With DFT (r2SCAN), we obtain for In2Sc4N3 in R-3m an incompressibility of 124 GPa. Calculations on BiCuOS (bismuth copper oxysulfide) in P4/nmm with r²SCAN+D4 yield an incompressibility of 99 GPa. Calculations on NaBiS2 (sodium bismuth sulfide) in C2/c with r²SCAN+rVV10 yield an incompressibility of 32 GPa. With DFT (r2SCAN), we obtain for Be12LaSi in C2/m an incompressibility of 110 GPa.